Pd3AsSe (space group C2/m), (100) surface, 15.3 Å film by HSE06 → calculated E_g 0.00 eV
TiMo4S8Se2, sheet by HISS+SOC (remark: doubtful) → VBM depth below vacuum 6.11 eV